Computed values

Formula & Symmetry & System & experiment & Method & Result \\
\hline
Si2GeSn & P3m1 & (11-20) surface, 6.2 Å film, hydrogen-capped & - & r2SCAN & VBM depth below vacuum 5.22 eV \\
InBP$_{2}$ & R3m, #160 & substitutional titanium on the indium site ($\mathrm{Ti_{In}}$), 1 out of 7 & - & PBEsol & average DOS within approximately ±0.4 eV of the Fermi level 0.247 states/eV per atom \\
TlGaTe$_{2}$ & I4/mcm, #140 & - & - & r2SCAN & Voigt–Reuss–Hill shear modulus 14.60 GPa; polycrystalline Young's modulus (Hill) 36.71 GPa; elastic stiffness constant C$_{11}$ 36.86 GPa; elastic stiffness constant C$_{12}$ 17.95 GPa; elastic stiffness constant C$_{13}$ 13.70 GPa; elastic stiffness constant C$_{33}$ 67.85 GPa \\
ZrPtSe$_{3}$Te & Cm, #8 & free-standing 2D crystal, 1-layer-thick film & - & PBE+D3(BJ) & average distance from each atom to its closest neighbor 2.586 Å; thickness between the outermost atoms 3.538 Å; lattice parameter a 3.734 Å; length of lattice vector b 6.202 Å \\
AlN & - & substitutional germanium on the aluminum site ($\mathrm{Ge_{Al}}$), 1 out of 18 & undoped AlN (P63mc): band gap = 6.1 eV & mBJ & calculated maximum gap around the Fermi energy 3.716 eV; calculated energy separation between the highest filled and lowest empty states 0.363 eV \\
HfNi$_{4}$As$_{2}$ & P4$_{2}$/mnm, #136 & (001)-oriented surface, 5.6 Å thick film & - & PBE & work function φ 4.53 eV \\
orthorhombic NaBF$_{4}$ & - & (001)-oriented surface, 3.5 Å thick film & - & SevenNet-l3i5 (machine-learned potential) & surface energy 0.17 J/m^2 \\
Pb$_{2}$MgS$_{2}$Se & P-3m1, #164 & substitutional arsenic on the sulfur site ($\mathrm{As_{S}}$), with 12.5% arsenic and +3% equibiaxial strain parallel to (0001) in the ordered crystal's frame & - & PBEsol & lattice parameter a 4.154 Å; unit-cell parameter c 9.839 Å; average nearest-neighbor distance at the 6-coordinate dopant site 2.876 Å; relative change in volume per atom 0.191 % \\
IrSn$_{4}$ & Ccce, #68 & (001)-oriented surface, 6.3 Å thick film & - & PBEsol & average distance from each atom to its closest neighbor 2.610 Å; film thickness measured between the outermost atomic centers 5.120 Å; smallest interatomic separation 2.581 Å \\
MnZn4Te5 & Cm & neutral Mn-on-Te antisite (site 3 of 5), 30-atom cell & - & PBE & average displacement of first-nearest-neighbor atoms away from the defect site -0.129 Å; maximum atomic displacement in the host lattice 2.128 Å \\
InBi & P4/nmm, #129 & (100)-oriented surface, 9.9 Å thick film & - & PBE & surface energy 0.37 J/m^2 \\
In$_{3}$NAs$_{2}$ & P3m1, #156 & (11-20)-oriented surface, 4.0 Å thick film & - & PET-OMat-S (machine-learned potential) & surface energy 0.24 J/m^2 \\